Crystal, System, Functional, Remark, Defect transition level (+1/0) above EV of GaN [eV], Defect transition level (0/-1) above EV of GaN [eV]
Si on Ga's site near the interface of Si3N4 on the polar faces of GaN, "3.3 Å into the GaN from interface 1, the Ga face, (0001), of GaN against Si3N4", HSE06 hybrid DFT, one site in one model; one charge is only metastable; this method missed its lab check, 3.39, 3.49